DFT results

LDA run on tetragonal Th2N2S (space group I4/mmm) (remark: doubtful) finished: orientationally averaged effective hole mass (harmonic average) = 0.457 m_e
LDA run on monoclinic ordered In0.5Ga1.5O3 (space group Cm), under an applied pressure of 4.5 GPa (remark: doubtful) finished: orientationally averaged effective hole mass (harmonic average) = 0.841 m_e
PBEsol run on Pb3CdSe2Te2 (space group R3m), +0.75% shear strain between [11-20] and [1-100] finished: orientationally averaged effective hole mass (harmonic average) = 0.274 m_e, strain energy per atom = 0.104 meV/atom, stress in shear = 0.153 GPa
r2SCAN run on rutile MgF2 (space group P42/mnm) finished: orientationally averaged effective hole mass (harmonic average) = 3.088 m_e
BLYP run on Al5GaN6 (space group P4/mmm), on the lattice of Al5InN6 (remark: doubtful) finished: orientationally averaged effective hole mass (harmonic average) = 0.616 m_e
PW91 run on monoclinic ordered In0.5Al1.5O3 (space group Cm), biaxially strained by -0.5% in the (001) plane (remark: doubtful) finished: orientationally averaged effective hole mass (harmonic average) = 3.158 m_e
r2SCAN+D3(BJ)-ATM run on rhombohedral Mg6ZnS7 (space group R-3m) finished: orientationally averaged effective hole mass (harmonic average) = 0.935 m_e
PBE run on orthorhombic ordered Ga0.5Al0.5N (space group Pmn21), biaxially strained by +1.6% in the (001) plane, cell otherwise fixed finished: orientationally averaged effective hole mass (harmonic average) = 0.549 m_e, strain energy per atom = 7.852 meV/atom, average in-plane stress (tensile positive) = 6.948 GPa
r2SCAN run on paraelectric lithium tantalate, biaxially strained by +1.5% in the (0001) plane finished: orientationally averaged effective hole mass (harmonic average) = 1.780 m_e, strain energy per atom = 3.955 meV/atom, average in-plane stress (tensile positive) = 4.335 GPa
PBEsol run on rhombohedral BaCdF4 (space group R-3m) (remark: doubtful) finished: orientationally averaged effective hole mass (harmonic average) = 4.758 m_e
PBE run on tetragonal Ba2ZrSnO6 (space group P4/mmm) finished: orientationally averaged effective hole mass (harmonic average) = 1.243 m_e
r2SCAN run on I2O5 (space group P21/c), -3% biaxial strain in the (010) plane finished: orientationally averaged effective hole mass (harmonic average) = 1.620 m_e, strain energy per atom = 5.204 meV/atom, average in-plane stress (tensile positive) = -1.845 GPa
LDA run on orthorhombic hafnium germanate (space group Cmmm) finished: orientationally averaged effective hole mass (harmonic average) = 1.625 m_e, Voigt–Reuss–Hill shear modulus = 121.0 GPa, E_VRH = 311.8 GPa, Poisson's ratio (Voigt–Reuss–Hill average) = 0.288, polycrystalline P-wave velocity = 7.061 km s⁻¹
PBEsol run on monoclinic Al2Zr2O7 (space group C2/m), under an applied pressure of 12 GPa finished: orientationally averaged effective hole mass (harmonic average) = 1.568 m_e
LAK run on monoclinic ScInSiGeO7 (space group C2), C2-ordered, unlike-pair fraction 100% (remark: doubtful) finished: orientationally averaged effective hole mass (harmonic average) = 2.241 m_e
r2SCAN run on InAl2P2As (space group P3m1) finished: orientationally averaged effective hole mass (harmonic average) = 0.291 m_e
r2SCAN run on trigonal ordered Cd0.875Zn0.125Se (space group P3m1), +1.2% [11-20]/[0001] shear strain finished: orientationally averaged effective hole mass (harmonic average) = 0.285 m_e, strain energy per atom = 0.182 meV/atom, stress in shear = 0.160 GPa
PBE run on trigonal CaMg2Sb2 (space group P-3m1) finished: orientationally averaged effective hole mass (harmonic average) = 0.209 m_e
RPBE run on Ta2O5 (space group Pmm2), -1% biaxial strain in the (001) plane finished: orientationally averaged effective hole mass (harmonic average) = 1.888 m_e
LDA run on tetragonal SrCaTi2O6 (space group I-42m), biaxially strained by +1.6% in the (001) plane (remark: doubtful) finished: orientationally averaged effective hole mass (harmonic average) = 1.827 m_e
PBE run on tetragonal tungsten trioxide (space group P-421m) (remark: doubtful) finished: orientationally averaged effective hole mass (harmonic average) = 1.726 m_e
GLLB-SC run on monoclinic CdZnMo2O8 (space group P2) (remark: doubtful) finished: orientationally averaged effective hole mass (harmonic average) = 1.298 m_e
GFN1-xTB (tight binding) run on orthorhombic InB7N8 (space group Cmm2) (remark: doubtful: it relaxed to a cell whose proportions differ from the given one's by over 8%) finished: orientationally averaged effective hole mass (harmonic average) = 0.876 m_e
rSCAN run on tetragonal K2TaSbO6 (space group P4/mmm), +3% [110] uniaxial strain, lateral dimensions fixed (remark: doubtful) finished: orientationally averaged effective hole mass (harmonic average) = 1.243 m_e